[r²SCAN] La3NbO4S3 (Pna21): average Bader volume per La atom = 18.9 Å³, average Bader volume per Nb atom = 10.6 Å³, average Bader volume per O atom = 13.4 Å³, average Bader volume per S atom = 26.4 Å³
[r²SCAN] Rb2PbNb2O7 (No. 44): electron DOS mass m_de = 3.8 mₑ, conduction-band effective DOS at 300 K = 1.9e+20 cm⁻³, CB1–CB2 separation = 0.00 eV, m_h* = 1.9 mₑ, m_h* (DOS) = 3.3 mₑ, N_v at 300 K = 1.5e+20 cm⁻³
[r²SCAN] ordered Sr0.5Ca0.5N (No. 12): valence-band hole effective mass at an angle of 18° to a = 2.0 mₑ, hole effective mass at 18° from the normal to the ab plane = 3.1 mₑ, m_h* (∥ b) = 5.3 mₑ
[r²SCAN] BaRhZnIn (R3m): average Bader volume per Ba atom = 30.7 Å³, average Bader volume per Rh atom = 26.6 Å³, average Bader volume per Zn atom = 18.2 Å³, average Bader volume per In atom = 29.3 Å³